DFT results

- PoHgSe2 [C2/m], sheet, 3 layers: r2SCAN+D3(BJ) valence band maximum below the vacuum level 5.1 eV
- orthorhombic MnRh$_{6}$Cd$_{3}$In$_{2}$ [Cmmm]: BEEF-vdW near-Fermi-level density of states (DOS, window half-width ≈ 0.4 eV) 0.617 states/eV per atom, spin polarization P close to the Fermi level 17.62 %, maximum atom-resolved spin moment 3.885 μ_B
- monoclinic Co$_{2}$Pd$_{3}$Ni$_{3}$ [Cm]: HSE06 near-Fermi-level density of states (DOS, window half-width ≈ 0.4 eV) 0.310 states/eV per atom, spin polarization P close to the Fermi level -29.21 %, maximum atom-resolved spin moment 2.173 μ_B
- monoclinic IrPt$_{2}$Al$_{4}$ [C2/m]: PBEsol atomic volume 15 Å^3/atom
- cubic Ni$_{8}$N [Fm-3m], Pd-for-Ni substitution (Pd$_{\mathrm{Ni}}$) (13-fold site), 1 of 32 replaced: PET-OMat-S (machine-learned potential) energy of substitution 0.5 eV
- CaMnAsH [P4/nmm], (100) surface, 3.8 Å film: PBEsol computed E$_{g}$ 0.0 eV
- In5As2Sb3 [Imm2]: r2SCAN atomic volume 32 Å^3/atom
- orthorhombic BaMgO$_{2}$ (001) surface [Pnma], 12.0 Å slab: MS0 (remark: doubtful: it includes the strain energy of another functional's geometry) surface energy γ 0.9 J/m2